Calculated properties

We ran r²SCAN on YCo₃B₂ (P6/mmm) and found that its largest atomic moment is 0.62 μB, its magnetisation is 0.00 T, its size of the spin polarisation at Fermi level is 0.00 % and its lead of parallel spins over the best other order is -16 meV per magnetic atom.
We ran r2SCAN+U on PrEuTiO4 (P21/c) (remark: 4f moments left out) and found that its largest atomic moment is 6.66 μB, its magnetisation is 0.00 T and its lead of parallel spins over the best other order is -13 meV per magnetic atom.
When Ca₅Pd₃N₅ (P4/mmm) is calculated with r²SCAN, the largest atomic moment is 0.55 μB, the magnetisation is 0.00 T and the size of the spin polarisation at Fermi level is 0.00 %.
When NiFe₁₀O₁₆ (C222₁) is calculated with r2SCAN+U, the largest atomic moment is 3.95 μB, the magnetisation is 0.48 T and the lead of parallel spins over the best other order is -255 meV per magnetic atom.